## hexagonal ruthenium (Ru) [#194], freestanding 1.07 nm thick membrane with (0001) surface orientation, made, 5 atomic layers
r²SCAN results
remark: this method missed its lab check on elements' work functions
work function Φ: 4.93 eV

## baddeleyite-type hafnium oxide, Mo_i center, net spin 1 μB at charge +3 and 2 μB at charge +2, in a metastable form at charge +2
HSE06 results
remark: a lower electronic state was found; such values missed their lab check
structural relaxation energy of the q = +3 state from the atomic positions of the q = +2 state: 1.50 eV
SHR in charge state +3, from the geometry of charge state +2: 45
energy of the effective phonon mode at charge +3, 1D configuration coordinate for the +3/+2 transition: 29 meV
structural relaxation energy of the q = +2 state from the atomic positions of the q = +3 state: 1.38 eV
SHR in charge state +2, from the geometry of charge state +3: 58
energy of the effective phonon mode at charge +2, 1D configuration coordinate for the +3/+2 transition: 20 meV

## Cu [Fm-3m], dissolved Na
PBEsol on r2SCAN geometries results
remark: the same calculation in r2SCAN missed its lab check on differences between solutes
equilibrium activation energy for diffusion by the vacancy mechanism, relative to its most stable site: 1.72 eV

## Al + Ti system (two neutral atoms in free space), lowest electronic state found, the interaction energy over the bare nuclei's repulsion
scalar-relativistic r2SCAN results
remark: not checked against measurements
screening function Φ(R = 0.45 Å): 0.0948
screening function Φ(R = 0.5 Å): 0.0777
screening function Φ(R = 0.6 Å): 0.0548
screening function Φ(R = 0.7 Å): 0.0412

## Si3Ge in the P-4m2 structure with 6.25% substitution of Ge by In (7.5×10²⁰ cm⁻³), ordered alloy, periodic array of neutral dopants, at the undoped r2SCAN lattice, no spin-orbit coupling
r²SCAN results
remark: not checked against measurements
penetration of the Fermi level into the valence band of the impurity-free host with as many holes in a uniform negative background: 0.284 eV

## Ca/Ti co-substituted wurtzite AlN with cation-site fractions of 12.5% Ca and 12.5% Ti, stress-free, one quasi-random Al36Ca6Ti6N48 cell, uniform polarization reversal through the layered hexagonal structure
PBEsol results
remark: the same calculation in r2SCAN+rVV10 missed its lab check; real films switch at far lower fields
intrinsic switching field from the maximum slope of the energy path, forward: 18.4 MV/cm
intrinsic coercive field for backward switching, from the steepest slope of the energy path: 16.5 MV/cm

## Sn-doped antipolar orthorhombic Pbca ZrO2 with 25% of the cation sites occupied by Sn, stress-free, one quasi-random Zr24Sn8O64 cell
HSE06 on r2SCAN+rVV10 geometries results
remark: not checked against measurements
calculated bandgap (counting any defect levels): 4.89 eV

## aqueous [B(OH)F2-F]⁻, before any attack on the bond shown by the dash
ωB97M-V/SMD//B3LYP-D4 results
B-F Wiberg bond order (bond to the leaving group): 0.69
IAO partial charge of the central B: 1.08 e
IAO charge on the leaving F: -0.54 e
E_HOMO: -10.934 eV
lowest virtual orbital energy εL (possibly a diffuse state): 0.802 eV

## NO on the Si-terminated (10-12) surface of NbSi2
RPBE//rev-vdW-DF2 results
remark: the same calculation in rev-vdW-DF2 missed its lab check; the surface itself rearranges; some starts fell apart, so it may be short-lived
E_ads (negative if bound): -1.97 eV
E_form (ref. NH3(g), H2O(g), H2(g)): 2.12 eV

## CH2* on Si-terminated C54-TiSi2(111)
rev-vdW-DF2 results
remark: this method missed its lab check
formation energy relative to CH4(g) and H2(g): 0.87 eV

## Ge:Bi (Fd-3m, [Bi] = 3.4×10²⁰ cm⁻³, 0.781% of Ge sites), periodic array of neutral dopants, at the undoped r2SCAN lattice, no spin-orbit coupling, conduction band edge taken at L
TASK on r2SCAN geometries results
remark: the same calculation in HSE06 missed its lab check; the sampled k-points may miss some valleys
absorption-edge upshift ΔE (undoped host + jellium, same electron concentration n): 0.370 eV
m*_opt (undoped host + jellium, same electron concentration): 0.149 m0
unscreened plasma frequency of the undoped host with the same number of electrons in a jellium background: 1.78 eV

## α-quartz silica, Pt_i center, charge 0
r²SCAN results
remark: such values missed their lab check
initial-state O 1s BE shift vs. pristine bulk (one atom, 2.0 Å from defect center): 0.75 eV
initial-state O 1s BE shift vs. pristine bulk (one atom, 2.1 Å from defect center): 1.61 eV
initial-state O 1s ΔBE referenced to the defect-free host (1 atom, distance to defect center 2.9 Å, algebraic minimum over 2 nonequivalent sites at that distance): -0.58 eV
O 1s BE shift vs. defect-free bulk in the initial-state approximation (single atom 2.9 Å from the defect centre, higher-valued of 2 environments at this distance): 0.05 eV
initial-state O 1s ΔBE referenced to the defect-free host (1 atom, distance to defect center 3.0 Å, algebraic minimum over 2 nonequivalent sites at that distance): 0.18 eV
O 1s BE shift vs. defect-free bulk in the initial-state approximation (single atom 3.0 Å from the defect centre, higher-valued of 2 environments at this distance): 0.31 eV

## zinc blende aluminum phosphide, Mo_Al center
DD-RSH-CAM results
nearest-neighbour Mo–P distance, charge state +1: 2.37 Å
off-center displacement of Mo (charge state +1): 0.08 Å
nearest-neighbour Mo–P distance, charge state 0: 2.40 Å
off-center displacement of Mo (charge state 0): 0.06 Å
nearest-neighbour Mo–P distance, charge state -1: 2.43 Å
off-center displacement of Mo (charge state -1): 0.01 Å

## the reaction CH2CHCHCO* → CHCHCHCO* + H* on Rh(111)
optB88-vdW//rev-vdW-DF2 results
remark: not checked against measurements
surface reaction energy ΔE, each adsorbate in its own cell: 0.18 eV

## zinc blende AlN co-doped with 8.33% Mg and 8.33% Zr on the cation sites, stress-free, one quasi-random Al40Mg4Zr4N48 cell
r²SCAN results
remark: not checked against measurements
total energy relative to the wurtzite structure: 55.5 meV per formula unit

## bare β-Si3N4(0001), band of the C-H stretch of CH3 bonded to N (the 2nd highest in wavenumber of 3 such; one mode per cell) at the reacting site after the step Hf(NEtMe)4 → Hf(NEtMe)3* + NEtMe*, 1.5 nm² cell
r2SCAN+rVV10 results
remark: the product may have lower forms
⟨d⟩ of the stretching bonds: 1.104 Å
Cartesian spring constant between the bonded atoms along the internuclear axis: 27.7 eV/Å²

## the gas-phase dissociation In(OH)2 → In(OH) + OH
CCSD(T)//ωB97X-D3(BJ) results
remark: not checked against measurements
bond dissociation energy at 0 K: 1.70 eV

## tetragonal copper dialuminide (CuAl2) [#140], freestanding [110]-oriented nanowire, 0.62 nm in diameter,, 18 atoms per repeat, as Al12Cu6, 300 K, current along the wire
PBEsol on rescaled r2SCAN geometries results
remark: not checked against measurements; run without spin, though it may be magnetic
conductance in the ballistic limit: 5.43 G₀
Sharvin conductance per unit cross section GSh/A: 1.37 ×10¹⁵ S/m²
ballistic conductance per unit area relative to bulk: 1.53
(σ/τ)/(σ/τ)_bulk at equal constant τ: 1.22

## clean (110) surface of molybdenum, band of the twist of CH2 bonded to C and S (mixed with the rock of CH3 bonded to C; one mode per cell) at the reacting site after the step EtSH → SEt* + H* (EtSH dissociates at a bond to H), 1.1 nm² cell
rev-vdW-DF2 results
remark: such values missed their lab check in r2SCAN+rVV10; the product may have lower forms
band position (harmonic approximation): 970 cm^-1

## Si-terminated IrSi(011) with one Ir atom 3.5 Å below the surface replaced by Zn, axes b < a < c
rev-vdW-DF2 results
remark: a whole plane shifted sideways, so it may depend on the slab's size
h_Zn above the clean-surface top atomic plane: -3.32 Å
off-centre displacement of the zinc atom: 0.21 Å
distance between Zn and the closest Si atom: 2.48 Å
distance between Zn and the closest Ir atom: 2.68 Å
q_Bader(Zn): 0.39 e
largest host-lattice atomic displacement u_max: 0.35 Å

## SiOC(CH3)(CHC(CH3)(O)) on the Si-terminated CoSi2(111) surface
rev-vdW-DF2 results
sum of net atomic Bader charges over the adsorbate: -0.16 e
Δφ on adsorption at 1.12 nm² per adsorbate: -1.37 eV
highest harmonic vibrational frequency of the adsorbate: 3101 cm^-1

## hexagonal vanadium disilicide (VSi2) [#180], B_Si center
PBEsol + defect scattering theory results
remark: not checked against measurements; only the initial slope, as a whole at.% may add far less
direction-averaged residual resistivity per atomic percent in the dilute limit: 7.71 μΩ cm per at.%

## monoclinic IGZO (InGaZnO4) [#10], S_O center, Ga and Zn ordered in rows, charge +3, spin 1/2, on the O site with 3 In and 1 Zn at a mean 2.12 Å, about C1 symmetry, nucleus: Zn with 3 O at 1.85 to 1.99 Å and 1 S at 2.37 Å, 2.37 Å from the atom with the most spin
HSE06 results
remark: this charge is never the stable one
Voronoi spin population of the atom: 0.035 electrons
l = 1 component of the spin population in the atom's PAW sphere: 0.006 electrons
atomic d spin population ρd (PAW sphere): 0.016 electrons

## HF/GaN(10-10) (6.1 molecules nm⁻² adsorbed on the clean surface), 0.99 nm² cell
r2SCAN+rVV10 results
avg. Bader partial charge prior to modification, surface Ga binding 1 added F: 1.55 e
mean QTAIM (Bader) atomic charge of surface Ga in the modified surface, 1 added F attached: 1.80 e
⟨d(Ga–N)⟩ of the intact back bonds before modification for surface Ga bonded to 1 of the added F atoms: 1.867 Å
mean Ga–N back-bond length after modification, intact back bonds of surface Ga bonded to 1 added F: 1.938 Å

## zb-Ga0.75Sc0.25N:Y with Y on 12.5% of cation sites, stress-free, one quasi-random Ga30Sc12Y6N48 cell
r2SCAN+rVV10 results
Bader charge of Ga (average): 1.61 e
Bader charge of Sc (average): 1.87 e
Bader charge of Y (average): 1.96 e
Bader charge of N (average): -1.72 e

## supported W_4 cluster on hydroxylated α-Al2O3(0001) at a bridging-OH density of 15.3 nm⁻², lowest flat-lying form
r2SCAN+rVV10 results
remark: the flat form isn't level
smallest W-W separation within the cluster: 2.29 Å
shortest distance to a surface O atom: 2.38 Å
qB(cluster): 0.26 e
cluster net spin magnetic moment from Hirshfeld analysis: 0.0 Bohr magnetons
adhesion energy relative to the free cluster frozen in its supported geometry (positive = bound): 2.55 eV

## SiF4 on Si/Ti-terminated Ti5Si3(0001)
optB88-vdW//rev-vdW-DF2 results
remark: the same calculation in rev-vdW-DF2 missed its lab check on binding energies; the program warned about an electronic state
adsorption free energy in the harmonic approximation at 200 °C and 10 Pa: -0.27 eV
adsorption free energy in the harmonic approximation at 300 °C and 10 Pa: -0.02 eV
adsorption free energy in the harmonic approximation at 400 °C and 10 Pa: 0.23 eV

## amorphous InGaZnO_x (In/Ga/Zn molar ratio 5/1/6), Zn atom (bonded to 4 O at 1.88 to 2.05 Å), defect-free, quenched sample 1
r²SCAN results
remark: such values missed their lab check; a learned potential made the glass; the sign means little, as η is near 1
C_Q(⁶⁷Zn): 22.4 MHz
quadrupole asymmetry parameter η: 0.99

## zinc-blende GaAs [F-43m], Mo on Ga's site, charge +1, 2 unpaired electrons, no free-carrier scattering, 1e20 defects/cm³
HSE06 (partly with r2SCAN force constants) + T-matrix and Boltzmann transport results
remark: the same calculation in r2SCAN missed its lab check on dopants that give free carriers; the defect's scattering is probably a little low; leaves out scattering by the defect's spin or reorientation; from a small supercell, whose images affect the defect strongly
lattice thermal conductivity at 300 K with defect scattering from force-constant changes only: 34.7 W/(m·K)

## Ru-substituting Ag at the [001] symmetric tilt Σ5 (310) grain boundary in CsCl-type RuAl, substituting for Ru 1.2 Å from the boundary plane, one solute atom per 0.84 nm²
r²SCAN results
remark: not checked against measurements
energy of the segregated solute minus that of the solute on a substitutional site in bulk RuAl: 0.40 eV

## B2 nickel monoaluminide, Nb_Ni center
r²SCAN results
remark: not checked against measurements
V_rel: 12.1 Å3
slope of the defect formation energy versus biaxial strain in the (001) plane (tensile positive): -96 meV/%
∂E_form/∂ε for [100] uniaxial loading with free lateral relaxation, tensile strain positive: -29 meV/%

## silicon (001)-2x1 passivated with hydrogen except at the sites involved, reaction SnCl2(g) → SnCl2* (addition to dangling bonds; the Sn atom bridges the two sites) at the two atoms of one dimer (bare Ge and bare Ge), 2.36 nm² cell
r2SCAN+rVV10 results
remark: one of the step's bonds has already formed
zero-point correction to the adsorption energy of the unreacted molecule: 0.02 eV